{"formula": "rhombohedral BTO", "case": "Rh incorporated on the Ti sublattice", "xc": "HSE", "shortest Rh–O bond length, q = -1 [angstrom]": 2.06, "off-center displacement of Rh (charge state -1) [angstrom]": 0.16, "shortest Rh–O bond length, q = -2 [angstrom]": 2.10, "off-center displacement of Rh (charge state -2) [angstrom]": 0.15, "shortest Rh–O bond length, q = -3 [angstrom]": 2.24, "off-center displacement of Rh (charge state -3) [angstrom]": 0.14}